Crystal & Symmetry & System & Functional & Remark & Result \\
\hline
single W adatom on Ta(110) with Pd in a quarter of its top layer & - & - & GGA-PBEsol & the same calculation in r2SCAN+rVV10 missed its lab check on metal adatoms; the added element's arrangement is assumed & adsorption energy from the free atom (negative if bound) -6.907 eV \\
Al_3 on Mo(110)-(2×1)-O (0.5 ML, threefold hollow sites) & - & lowest-energy isomer located, incl. any surface reaction & r2SCAN+rVV10 & this method missed its lab check; it reacts with the surface, and a lower structure may well be missing & binding energy per atom against isolated adatoms (positive if bound) 0.58 eV; energy per atom relative to the bulk metal -0.40 eV; binding energy per atom against free atoms (positive if bound) 4.14 eV \\
elementary step SiH3Cl* → SiH2Cl* + H* on the Si-terminated (10-12) surface of NbSi2 at a preadsorbed Si coverage of 13.7 nm⁻² & - & surface cell area 1.53 nm² & RPBE//rev-vdW-DF2 & the layer has a lower arrangement that the search missed; it binds differently on the clean surface & energy of the transition state less that on the clean surface, both relative to the gas 1.01 eV \\
one Cl atom replacing one O atom in amorphous In-Ga oxide (In:Ga atomic ratio 1:5) & - & averaged over sites & r²SCAN & a learned potential made the glass; not checked against measurements; a lower hop is often missed; one hop doesn't show how mobile it is; the sites that gave a value needn't be typical & lowest single-hop barrier (charge +1, Cl moves to another place) 2.04 eV \\
(10-10) face of GaN with one F adsorbed on each topmost Ga site and one H on each topmost N site & - & etch step *GaF + *N + HF(g) + HF(g) → *GaF-F + *N-H + HF(g) (HF splitting its H-F bond over GaF and N, with a second HF as the proton's relay), 0.99 nm² surface cell & rev-vdW-DF2//r2SCAN+rVV10 & not checked against measurements & co-adsorption energy of both molecules before reaction (negative if bound) -0.95 eV; reaction energy (from the separated reactants to the separated products) 0.36 eV; reaction energy (from the separated reactants to the adsorbed products, before desorption) 0.08 eV; desorption energy of the gaseous product 0.28 eV \\
silicon-doped cubic SrTiO3 (space group Pm-3m), 12.5% Ti-site substitution, 2.1×10²¹ cm⁻³ & - & non-SOC calculation, ordered array of neutral impurities, host at its undoped r2SCAN lattice constants & TASK on r2SCAN geometries & the same calculation in HSE06 missed its lab check; other states lie between the host-like edges & computed change in the band gap on doping (between the host-like band edges) -0.100 eV \\
α-Al2O3 & R-3c & Cl on O's site next to Ga on Al's site, in its lowest form at each charge & DD-r2SCAN & not checked against measurements & relaxation volume (charge +1, Fermi level at the valence band top) 13.9 Å³; relaxation volume (charge +1, Fermi level at the conduction band bottom) 22.0 Å³; slope of the formation energy with tensile biaxial strain in the (001) plane (charge +1, Fermi level at the valence band top) -291 meV/%; slope of the formation energy with tensile strain under uniaxial stress along [100] (charge +1, Fermi level at the valence band top, minimum over orientations) -122 meV/%; slope of the formation energy with tensile strain under uniaxial stress along [100] (charge +1, Fermi level at the valence band top, maximum over orientations) -92 meV/% \\
the transition state of the gas-phase protolysis Hf(CH3O)I3 + CH3OH → Hf(CH3O)2I2 + HI & - & singlet path & ωB97X-D3(BJ) & - & H-I distance (forming bond) 1.70 Å; H-I Mayer bond order (forming bond) 0.79 \\
reaction MoH2(Cp)* → MoH(Cp)* + H* on Mo/Si-terminated tetragonal MoSi2(110) & - & - & r2SCAN+rVV10//rev-vdW-DF2 & the same calculation in rev-vdW-DF2 missed its lab check & activation barrier from the adsorbed reactant 0.36 eV \\
ferroelectric lithium niobate & - & Cd_Nb defect & HSE & - & distance from the Cd atom to its nearest neighbour, O (charge +3) 2.12 Å; displacement of the Cd atom from the lattice site (charge +3) 0.42 Å; distance from the Cd atom to its nearest neighbour, O (charge +2) 2.12 Å; displacement of the Cd atom from the lattice site (charge +2) 0.39 Å; distance from the Cd atom to its nearest neighbour, O (charge +1) 2.13 Å; displacement of the Cd atom from the lattice site (charge +1) 0.30 Å \\
Si(001)-2×1 with all other surface sites capped by H & - & band of the antisymmetric Si-H stretch of SiH3 bonded to Ge (2 modes per cell) at the reacting site after the step SiH3CH3(g) → SiH3* + CH3* (at the two atoms of one dimer (bare Si and bare Ge)), cell area 2.4 nm² & GGA-PBEsol & the product may have lower forms & harmonic wavenumber (intensity-weighted mean) 2148 cm-1 \\
reaction 5 Ti(CH3CH(CH3)O)4(g) + 3/2 Si3H8(g) → Ti5Si3(s) + 20 CH3C(CH3)O(g) + 13 H2(g) + 3/2 SiH4(g) & - & - & RPBE//rev-vdW-DF2 & this method missed its lab check, putting depositions too far uphill & electronic reaction energy 23.44 eV; reaction free energy with each gas at 1 bar (200 °C) -0.24 eV; reaction free energy with each gas at 1 bar (300 °C) -4.42 eV; reaction free energy with each gas at 1 bar (400 °C) -8.58 eV \\
antipolar orthorhombic (Pbca) ZrO2 with Si on 6.25% of the cation sites and Ti on 6.25% of the cation sites & - & stress-free, one quasi-random Zr28Si2Ti2O64 cell & HSE06 on r2SCAN+rVV10 geometries & not checked against measurements; the monoclinic phase is strongly distorted & energy relative to the monoclinic phase 103.9 meV per formula unit \\
normal spinel magnesium aluminate & - & Gd_Al defect & r²SCAN & - & unpaired electrons outside 4f shells (charge +1) 1; unpaired electrons outside 4f shells (charge 0) 0.0 \\
hydroxylated monoclinic HfO2(001), with 7.6 bridging OH per nm², then modified (OH replaced by Br: 3.8 per nm²) & - & recoil ejection of HfBr from the surface, outward kick normal to the surface on all of HfBr including shared ligands, 5 Hf-O and 1 Br-Hf bonds to the surface, Hf 2.60 Å below the highest atom, A = 1.06 nm², T = 0 K & HSE06 on r2SCAN geometries & not checked against measurements & frozen-atom removal energy (to take neutral HfBr far away with every atom frozen) 21.11 eV \\
amorphous In-Zn-O with In:Zn = 5:1 & - & O atom (bonded to 1 In and 3 Zn; 2.91 Å from the defect) at two interstitial H from a split H2 (charge 0; as one H on metal and a hydroxyl; the metals nearest to either H are In at 1.8 Å, Zn at 2.3 Å, In at 2.6 Å, In at 2.8 Å and In at 3.2 Å) & r²SCAN & not checked against measurements; a learned potential made the glass; with the core hole its sign may differ & initial-state O 1s binding-energy shift (relative to its element's mean in the defect-free film) 0.13 eV; initial-state O 1s binding-energy shift (relative to the same atom without the defect) -0.34 eV \\